At the transition-state theory on ωB97M-V//PBE0-D3(BJ) with Lindemann falloff level, the gas-phase reaction HCOOH → CO2 + H2 (remark: this method missed its lab check on main-group rates) shows a log10 of the rate coefficient in s⁻¹ at 300 °C with N$_2$ as bath gas at 100 Pa of -13.9.
At the r2SCAN+rVV10 + harmonic transition-state theory on rescaled rev-vdW-DF2 geometries and vibrations level, oxygen outdiffusion at the ruthenium (0001) surface (weakest-bound of 3 O adatoms per supercell (5.2 atoms/nm²), from its preferred site 2.15 to 4.3 Å below the surface to its preferred subsurface site in the top 2.15 Å, others still adsorbed) (remark: not checked against measurements) shows a lg(k/s⁻¹) at 200 °C of -3.4, a lg(k/s⁻¹) at 300 °C of -0.5 and a lg(k/s⁻¹) at 400 °C of 1.5.
At the transition-state theory on r2SCAN-D4//PBE0-D3(BJ) with Lindemann falloff level, the gas-phase reaction cyclo[C(CH(CH3)2)CH2CH2CH(CH3)CH2CH] → cyclo[C(CH(CH3)2)CHCH2CH(CH3)CHCH] + H2 (remark: the same calculation in ωB97M-V missed its lab check on main-group rates) shows a log10 of the rate coefficient in s⁻¹ at 300 °C with N$_2$ as bath gas at 100 Pa of -8.5.
At the transition-state theory on ωB97M-V with Lindemann falloff level, the gas-phase reaction SiCl3OH → SiCl2O + HCl (remark: this method missed its lab check on main-group rates; the saddle lies below the separated products) shows a log10 of the rate coefficient in s⁻¹ at 300 °C with N$_2$ as bath gas at 100 Pa of -10.1.
At the transition-state theory on r2SCAN+rVV10 level, the reaction B-N + H2 → B-H + H-N of one molecule with one B-N bond in amorphous SiBCN (hydrogen content 8 at.%, cell composition Si$_{28}$B$_{24}$N$_{54}$C$_8$H$_{10}$) (at one representative 1.46 Å bond, attacked B coordinated to 2 N and 1 C, leaving N coordinated to 2 B and 1 Si at 113° and 137° to that bond) (remark: not checked against measurements; the glass is a bond-switching model; other bonds change too; this glass's gap and easiest reactions may be those of defects; may be several orders of magnitude too high; no tunnelling or back reaction) shows a log10 of the reaction rate constant k in s⁻¹ at 25 °C, starting from the molecular precursor state beside the bond of -24.4 and a reaction rate per bond at 25 °C in equilibrium with a gas reservoir at 1 bar (log10 of the value in s⁻¹) of -25.9.
At the transition-state theory on ωB97M-V//PBE0-D3(BJ) with Lindemann falloff level, the gas-phase reaction Al(CH3CH(CH3)O)(N(CH3)2)2 → AlH(N(CH3)2)2 + CH3C(CH3)O (remark: this method missed its lab check on main-group rates; the saddle lies below the separated products) shows a log10 of the rate coefficient in s⁻¹ at 300 °C with N$_2$ as bath gas at 100 Pa of -0.6.
According to r2SCAN+rVV10 + harmonic transition-state theory on rescaled rev-vdW-DF2 geometries and vibrations, nitrogen outdiffusion at the molybdenum (111) surface (N areal density 1.9 nm⁻², from the energetically preferred site 2.15–4.3 Å below the surface to that in the top 2.15 Å) has a lg(k/s⁻¹) at 200 °C of -0.5, a lg(k/s⁻¹) at 300 °C of 1.9 and a lg(k/s⁻¹) at 400 °C of 3.5.
According to transition-state theory on CCSD(T)//PBE0-D3(BJ) with Lindemann falloff, the gas-phase reaction SiI3OH → SiI2O + HI (remark: the same calculation in ωB97M-V missed its lab check on main-group rates; the saddle lies below the separated products) has a log10 of the rate coefficient in s⁻¹ at 300 °C with N$_2$ as bath gas at 100 Pa of -7.5.
At the transition-state theory on r2SCAN+rVV10 level, the reaction Si-O + HF → Si-F + H-O of one molecule with one Si-O bond in amorphous silicon oxycarbide with 9% C and no H (modelled as Si42C10O64) (at one 1.6 Å bond picked as typical, with the attacked Si bonded to 3 O and 1 C, and the leaving O to 2 Si at an angle of 131° to the bond) (remark: not checked against measurements; the glass is a bond-switching model; may be several orders of magnitude too high; the attacked bond doesn't fully break; a higher saddle may lie on the way; no tunnelling or back reaction) shows a log10 of the reaction rate constant k in s⁻¹ at 25 °C, starting from the molecular precursor state beside the bond of -13.3 and a reaction rate per bond at 25 °C in equilibrium with a gas reservoir at 1 bar (log10 of the value in s⁻¹) of -13.7.
According to rev-vdW-DF2 + harmonic transition-state theory, outdiffusion of fluorine at the TaSi$_2$(10-12) surface with Si termination (θ_F = 1.0 nm⁻², IS: lowest subsurface minimum at depth ≤ 2.15 Å, FS: lowest on-surface minimum) (remark: not checked against measurements; a host atom moved far off its site) has a lg(k/s⁻¹) at 200 °C of 10.4, a lg(k/s⁻¹) at 300 °C of 10.8 and a lg(k/s⁻¹) at 400 °C of 11.1.
At the RPBE + harmonic transition-state theory on rescaled rev-vdW-DF2 geometries and vibrations level, inward O diffusion at Rh(111) (10.6 oxygen adatoms per square nanometer (6 per cell), all left on the surface but the most weakly bound, which moves from its best surface site to its best buried site no deeper than 2.15 Å) (remark: not checked against measurements; the saddle leads to a state with a displaced host atom) shows a lg(k/s⁻¹) at 200 °C of -8.8, a lg(k/s⁻¹) at 300 °C of -5.0 and a lg(k/s⁻¹) at 400 °C of -2.3.
At the transition-state theory on PBE0-D3(BJ) with Lindemann falloff level, the gas-phase reaction BH2OH → BHO + H2 (remark: the same calculation in ωB97M-V missed its lab check on main-group rates) shows a log10 of the rate coefficient in s⁻¹ at 300 °C with N$_2$ as bath gas at 100 Pa of -9.0.
At the transition-state theory on CCSD(T)//PBE0-D3(BJ) with Lindemann falloff level, the gas-phase reaction Al(C2H5)2(acac) → AlH(C2H5)(acac) + C2H4 (acac: acetylacetonate) (remark: the same calculation in ωB97M-V missed its lab check on main-group rates) shows a log10 of the rate coefficient in s⁻¹ at 300 °C with N$_2$ as bath gas at 100 Pa of -7.9.
According to transition-state theory on r2SCAN+rVV10, the reaction Al-O + NH3 → Al-NH2 + H-O of one molecule with one Al-O bond in amorphous HfAl$_2$O$_5$ network (one representative bond, d(Al–O) = 1.85 Å, forming ∠Al–O–Al = 100° and 131°, attacked Al bound to 5 O, leaving O to 3 Al) (remark: not checked against measurements; a learned potential made the glass; other bonds change too; the search is unsure in glasses with a metal; includes the molecule's move from another atom, where it may react more easily; rough, as the saddle's unstable mode wasn't resolved; no tunnelling or back reaction) has a log10 of the reaction rate constant k in s⁻¹ at 400 °C, starting from the molecular precursor state beside the bond of -0.3 and a log10 of the reaction rate constant k in s⁻¹ at 900 °C, starting from the molecular precursor state beside the bond of 5.6.
At the transition-state theory on r2SCAN+rVV10 level, the reaction Si-O + HF → Si-F + H-O of one molecule with one Si-O bond in a-SiOₓ (x = 1.75, Si$_{40}$O$_{70}$ model) (single 1.63 Å bond picked for low TS energy, attacked Si 4-fold coordinated by O, leaving O 2-fold coordinated by Si, bond angle at that O 119°) (remark: not checked against measurements; the glass is a bond-switching model; may be several orders of magnitude too high; the attacked bond doesn't fully break; no tunnelling or back reaction) shows a log10 of the reaction rate constant k in s⁻¹ at 25 °C, starting from the molecular precursor state beside the bond of 0.6 and a reaction rate per bond at 25 °C in equilibrium with a gas reservoir at 1 bar (log10 of the value in s⁻¹) of -0.7.
At the transition-state theory on r2SCAN+rVV10 level, the reaction Si-O + H2O → Si-OH + H-O of one molecule with one Si-O bond in amorphous ZrSiO$_4$ network (breaking one 1.62 Å bond picked to give a low-energy product, where the target Si has 4 bonds to O and the outgoing O has 1 to Si and 2 to Zr, the breaking one meeting the others at 90° and 171°) (remark: not checked against measurements; a learned potential made the glass; other bonds change too; may be several orders of magnitude too high; the search is unsure in glasses with a metal; includes the molecule's move from another atom, where it may react more easily; the attacked bond doesn't fully break; a higher saddle may lie on the way; no tunnelling or back reaction) shows a log10 of the reaction rate constant k in s⁻¹ at 25 °C, starting from the molecular precursor state beside the bond of -2.2.
According to transition-state theory on r2SCAN+rVV10, the reaction Si-H + HF → Si-F + H2 of one molecule with one Si-H bond in a-SiC:H (42 at.% H, Si$_{40}$C$_{44}$H$_{60}$) (one typical site, r(Si–H) = 1.51 Å, CN of attacked Si = 1 H + 3 C, CN of leaving H = 1 Si) (remark: not checked against measurements; the glass is a bond-switching model; may be several orders of magnitude too high; no tunnelling or back reaction) has a log10 of the reaction rate constant k in s⁻¹ at 25 °C, starting from the molecular precursor state beside the bond of -13.8 and a reaction rate per bond at 25 °C in equilibrium with a gas reservoir at 1 bar (log10 of the value in s⁻¹) of -14.6.
At the BEEF-vdW + harmonic transition-state theory on rescaled rev-vdW-DF2 geometries and vibrations level, outward diffusion of N at the ferromagnetic Co(0001) surface (θ_N = 2.1 nm⁻², IS: lowest subsurface minimum at depth ≤ 2.15 Å, FS: lowest on-surface minimum) shows a lg(k/s⁻¹) at 200 °C of 8.5, a lg(k/s⁻¹) at 300 °C of 9.3 and a lg(k/s⁻¹) at 400 °C of 9.8.
At the transition-state theory on CCSD(T)//PBE0-D3(BJ) with Lindemann falloff level, the gas-phase reaction SiBr3CH3 → SiBr2CH2 + HBr (remark: the same calculation in ωB97M-V missed its lab check on main-group rates) shows a log10 of the rate coefficient in s⁻¹ at 300 °C with N$_2$ as bath gas at 100 Pa of -16.0.
At the RPBE + harmonic transition-state theory on rescaled rev-vdW-DF2 geometries and vibrations level, inward O diffusion at Pd(111) (O areal density 1.7 nm⁻², initial state: most stable surface site, final state: most stable subsurface site no deeper than 2.15 Å) shows a lg(k/s⁻¹) at 200 °C of -10.7, a lg(k/s⁻¹) at 300 °C of -6.6 and a lg(k/s⁻¹) at 400 °C of -3.6.
According to transition-state theory on ωB97M(2)//PBE0-D3(BJ) with Lindemann falloff, the gas-phase reaction Al(dmap)Cl2 → Al(CH3N(CH2)CH3)Cl2 + CH3CHO (dmap: 1-dimethylamino-2-propoxide) (remark: the same calculation in ωB97M-V missed its lab check on main-group rates; the saddle lies below the separated products) has a log10 of the rate coefficient in s⁻¹ at 300 °C with N$_2$ as bath gas at 100 Pa of -10.2.
At the transition-state theory on r2SCAN+rVV10 level, the reaction Si-O + HF → Si-F + H-O of one molecule with one Si-O bond in densified SiO$_2$ glass (attack at the Si of one SiO4 unit, 1.63 Å bond taken as typical, leaving O shared by 2 Si with a bridging angle of 148°) (remark: not checked against measurements; the glass is a bond-switching model; may be several orders of magnitude too high; no tunnelling or back reaction) shows a log10 of the reaction rate constant k in s⁻¹ at 25 °C, starting from the molecular precursor state beside the bond of 7.4 and a reaction rate per bond at 25 °C in equilibrium with a gas reservoir at 1 bar (log10 of the value in s⁻¹) of -11.8.
At the transition-state theory on r2SCAN+rVV10 level, the reaction Si-H + H2 → Si-H + H2 of one molecule with one Si-H bond in hydrogenated amorphous silicon nitride (a-SiN:H, 20 at.% H, Si$_{44}$N$_{62}$H$_{26}$ supercell) (one typical site, r(Si–H) = 1.47 Å, CN of attacked Si = 1 H + 3 N, CN of leaving H = 1 Si) (remark: not checked against measurements; the glass is a bond-switching model; other bonds change too; may be several orders of magnitude too high; no tunnelling or back reaction) shows a log10 of the reaction rate constant k in s⁻¹ at 25 °C, starting from the molecular precursor state beside the bond of -33.4 and a reaction rate per bond at 25 °C in equilibrium with a gas reservoir at 1 bar (log10 of the value in s⁻¹) of -38.9.
According to transition-state theory on ωB97M-V//PBE0-D3(BJ) with Lindemann falloff, the gas-phase reaction Al(CH3)ClI → AlCl + CH3I (remark: this method missed its lab check on main-group rates; the program warned about an electronic state) has a log10 of the rate coefficient in s⁻¹ at 300 °C with N$_2$ as bath gas at 100 Pa of -23.2.